{"compound": "Al₂GeO₇Si", "space_group": "Cm", "system": "(001) biaxial strain, ε_∥ = +1%, ε_⊥ = 0", "method": "DFT-r2SCAN", "CBM effective mass [m_e]": 0.45}
{"compound": "ordered Sn₀.₇₅Si₀.₂₅C", "space_group": "P4̄3m", "system": "-0.8% (001) biaxial strain", "method": "DFT (LDA)", "CBM effective mass [m_e]": 0.46}
{"compound": "ilmenite-type AgO₃Sb", "method": "r²SCAN+rVV10", "CBM effective mass [m_e]": 0.24}
{"compound": "Ba₂F₂GaO₄Sc", "space_group": "I4/mmm", "method": "mBJ", "remark": "doubtful", "CBM effective mass [m_e]": 3.90}
{"compound": "ordered Sc₀.₂₅Ga₀.₂₅Al₀.₅N", "space_group": "Cm", "system": "at 10 GPa", "method": "DFT-PBEsol", "CBM effective mass [m_e]": 0.30}
{"compound": "ordered PbZr₀.₅Ti₀.₅O₃", "space_group": "I4mm", "method": "vdW-DF-cx", "remark": "doubtful", "CBM effective mass [m_e]": 0.76}
{"compound": "ordered Cd₀.₇₅Mg₀.₂₅S₀.₇₅Se₀.₂₅", "space_group": "R3m", "method": "DFT-PBEsol", "CBM effective mass [m_e]": 0.14}
{"compound": "Be₃HgS₂Se₂", "space_group": "Pmm2", "system": "-2% (010) biaxial strain", "method": "DFT-r2SCAN", "CBM effective mass [m_e]": 0.31}
{"compound": "SnTeO4", "space_group": "Cmmm", "method": "DFT-PBEsol", "CBM effective mass [m_e]": 0.43}
{"compound": "Bi₃SbSe₆", "system": "2D form", "method": "DFT (LDA)", "CBM effective mass [m_e]": 0.10}
{"compound": "ordered W₀.₇₅Mo₀.₂₅S₁.₇₅Te₀.₂₅", "system": "2D form", "method": "DFT-r2SCAN", "CBM effective mass [m_e]": 0.37}
{"compound": "lead-tin yellow type I (O₄Pb₂Sn)", "space_group": "P4₂/mbc", "system": "at 6 GPa", "method": "DFT-PBE", "CBM effective mass [m_e]": 0.75}